| Compound | Space group | Functional | Shortest interatomic contact [Å] |
|---|---|---|---|
| HfO₃Pb | C2/m | DFT-HSE06 | 2.042 |
| monoclinic Cu₂S₃Si | - | DFT-PBEsol | 2.106 |
| Ag₂GaSr₂ | C2/c | DFT-r2SCAN | 2.782 |
| Br₄Cl₂TeTl₂ | C2/m | DFT-HSE06 | 2.537 |
| Ga2AlB2As5 | Cm | DFT-HSE06 | 2.089 |
| Hf₂IrPd | C2/m | DFT-r2SCAN | 2.682 |
| CdTe₄Zn₃ | Cm | DFT-HSE06 | 2.641 |
| CuNbTe₂ | P2₁/m | DFT-r2SCAN | 2.511 |
| CoHf₂Si₂ | C2/m | DFT-r2SCAN | 2.239 |
| AuBaScSe₃ | P2₁/m | DFT-HSE06 | 2.592 |
| Ba3In4Ge2 | C2/m | DFT-PBEsol | 2.799 |
| Ca₂GeRhSn | C2/m | DFT-r2SCAN | 2.452 |
| CaCuMg | P2₁/c | DFT-r2SCAN | 2.463 |
| InNbO₆Sr₂ | P2₁/c | DFT-HSE06 | 1.978 |
| Br₂F₃Tl₅ | C2/m | DFT-PBEsol | 2.485 |
| AgSbSe₃ | C2/m | DFT-r2SCAN | 2.316 |